{"compound": "MoPtSi", "space_group": "Cmmm", "method": "SevenNet-l3i5 (machine-learned potential)", "remark": "doubtful: it relaxed to a cell whose proportions differ from the given one's by over 8%", "formation energy from the elements [eV/atom]": -0.35}
{"compound": "Pt2NiSn", "space_group": "P4/mmm", "method": "PET-OMat-S (machine-learned potential)", "formation energy from the elements [eV/atom]": -0.35}
{"compound": "Ca2Y2O4IBr", "space_group": "P4mm", "method": "HSE06", "formation energy from the elements [eV/atom]": -3.02}
{"compound": "LaCuAl4Ge2", "space_group": "R-3m", "method": "r²SCAN+SOC", "formation energy from the elements [eV/atom]": -0.45}
{"compound": "wolframite-type ScNbO4", "space_group": "P2/c", "method": "PBEsol", "formation energy from the elements [eV/atom]": -3.20}
{"compound": "LaNiSn", "space_group": "P6_3/mmc", "method": "rMS-RPBEl", "formation energy from the elements [eV/atom]": -0.59}
{"compound": "C14H14N4Se4", "space_group": "P-1", "method": "rVV10", "formation energy from the elements [eV/atom]": 0.05}
{"compound": "Pb3HgTe4", "space_group": "P1", "method": "MS-PBEl", "remark": "doubtful: it includes the strain energy of another functional's geometry", "formation energy from the elements [eV/atom]": -0.28}